W6OBr3Cl7 (space group R32) by r²SCAN+rVV10 -> density 6.39 g/cm³, energy above competing phases 94 meV/atom, cohesive energy 4.77 eV/atom
HgB4Se4 (space group P-3m1) by DFT-r2SCAN -> formation energy -0.17 eV per atom
cubic ordered Sr₀.₂₅Ca₀.₇₅ (space group Pm-3m) by DFT-PBEsol -> net magnetic moment 0.00 μB per atom
monoclinic Zn₂GaAlAs₂S₂ (space group Pm) by G0W0 with spin-orbit coupling -> calculated band gap 2.48 eV
Mg11V10O21 (space group C2/m) by DFT-r2SCAN -> density 4.58 g/cm³, energy above competing phases 30 meV/atom, cohesive energy 5.59 eV/atom
triclinic La₁₆SmIr₁₅O₄₈ (space group P-1), (01-1) face by DFT-r2SCAN (remark: 4f levels left out) -> ionization potential 3.18 eV
monoclinic ScS₂ (space group C2/m) by DFT-r2SCAN -> formation energy -1.76 eV per atom
triclinic NiAl₃V₄O₁₆ (space group P1) by r²SCAN+U -> formation energy -2.51 eV per atom
Ru2Ta3O10 (space group P42/mnm), (110) surface by DFT-r2SCAN -> work function 5.35 eV
cubic RaPdSi (space group P2₁3), (100) face by DFT-PBEsol -> work function 2.94 eV
orthorhombic Ba₁₆Ru₃O₂₀ (space group Immm) by DFT-r2SCAN -> shear modulus 41 GPa, Young's modulus 106 GPa
triclinic SrHf₇O₁₅ (space group P-1) by DFT-r2SCAN -> shear modulus 78 GPa, Young's modulus 202 GPa